According to WC, Cu3BiO6 (Cmmm) has a density of states within about 0.2 eV of the Fermi level of 0.838 states/eV per atom.
At the rMS-RPBEl level, rutile-type tungsten dioxide shows a density of states within about 0.2 eV of the Fermi level of 0.258 states/eV per atom.
At the HSE06 level, CdAl4SbAs3Se (Pm) (biaxial ε∥ = +2.25%, (100) plane) shows a longest distance from Cd to its first shell of neighbours of 2.792 Å and a strain normal to the (100) plane of -1.303 %.
According to PBEsol, Mg2LuTaO6 (R3) has a lowest optical phonon at the zone centre (negative if imaginary) of 141.2 cm⁻¹, a mean electronic relative permittivity of 4.216, a long-wavelength refractive index (mean over directions) of 2.053 and a birefringence (extraordinary less ordinary index) of -0.029.